Simulation summary

formula; symmetry; system; theory; remark; result
TaV5O12; C2/m; -; DFT-r2SCAN; -; "density of electronic states g(E) within roughly 0.4 eV on either side of the Fermi level 0.355 states/eV per atom; degree of spin polarisation around EF 99.94 %; maximum local spin moment 1.331 μ_B"
Hf2S; P63/mmc; -1.6% uniaxial strain along [1-100]; DFT-HSE06; -; calculated band gap Eg 0.00 eV
Na5H4F; R-3m, rhombohedral; (0001)-plane biaxial strain: -0.5%; DFT-PBEsol; -; electron band mass 0.50 m0
Na2H4BO4Cl; P4/nmm, tetragonal; -; DFT-PBEsol; without LO-TO splitting; highest Γ-point phonon frequency 3527 cm-1